compound; symmetry; system; functional; remark; substitutional energy [eV]
NiTeO₂; #166; N(O) defect, on 1 of 16 sublattice sites; PBEsol; doubtful; 2.57
Ca₂Mg₃Ga; #166; Zn(Ga) defect, on 1 of 4 sublattice sites; r²SCAN; -; 0.41
YSc₂Pd₄Zn; #166; La(Y) defect, on 1 of 4 sublattice sites; rev-vdW-DF2; doubtful: it includes the strain energy of another functional's geometry; 0.61
HfMoN; P3m1; P substituting for N, 1 in 9; LDA; doubtful: it includes the strain energy of another functional's geometry; 2.04
2H-NbS2; P63/mmc; I substituting for S, 1 in 16; HSE06; doubtful: it includes the strain energy of another functional's geometry; -0.21
TaMo₃S₄Se₄; -; Te(S) defect (site 2 of 4) in a sheet, on 1 of 12 sublattice sites; vdW-DF-C09; doubtful: it includes the strain energy of another functional's geometry; 1.62
Li₃NbO₄; #217; Al(Nb) defect, on 1 of 4 sublattice sites; PBEsol; -; 4.95
Mo; -; Si(Mo) defect, on 1 of 32 sublattice sites; r²SCAN; doubtful; -0.57